{"formula": "NiAu₃", "sg": "C2/m", "case": "Pd-on-Ni substitution, 1 of 8 replaced", "xc": "optB88-vdW", "remark": "doubtful: it includes the strain energy of another functional's geometry", "substitutional energy [eV]": -0.6}